Simulation summary

formula & space group & functional & states at the Fermi level [per eV per atom] \\
\hline
Pt2CuAu & #12 & r²SCAN & 0.44 \\